Zr3Ir6Fe2Co (C2/m) by optB88-vdW (remark: doubtful: it includes the strain energy of another functional's geometry) => energy of mixing ΔE_mix (reference states: ZrIr2Co and ZrIr2Fe, both in space group P4/mmm) -2.049 meV/atom